First-principles data

a learned potential (on structures that it relaxed and DFT didn't) run on caesium manganese bromide (space group Pm-3m), ion: Br, by: vacancy, directions: 1 finished: vacancy-mediated Br migration barrier (MLIP) = 0.33 eV